Calculated properties

Ac2O2Se in P-3m1 | r²SCAN | one-dimensional rms displacement of Ac atoms at 298 K 0.071 Å | one-dimensional rms displacement of O atoms at 298 K 0.089 Å | one-dimensional rms displacement of Se atoms at 298 K 0.085 Å